First-principles data

crystal  symmetry  case  method  result
SrCaO4  C2  biaxially strained by +3% in the (001) plane  DFT (r2SCAN)  longest Sr bond length in the first coordination shell 2.575 Å; out-of-plane strain ε⊥ for the (001) orientation -2.743 %
SrAl2O4  C2  +0.75% biaxial strain in the (010) plane  DFT (r2SCAN)  longest Sr bond length in the first coordination shell 2.711 Å; out-of-plane strain ε⊥ for the (010) orientation -0.660 %
Ra2SrCaBr8  C2/m  uniaxial strain ε = +1% along [010]  DFT (r2SCAN)  longest Sr bond length in the first coordination shell 3.298 Å
Ba3Sr4O7  Immm  -1.2% uniaxial strain along [001]  DFT (r2SCAN)  longest Sr bond length in the first coordination shell 2.708 Å; mean transverse strain ε_trans 0.320 %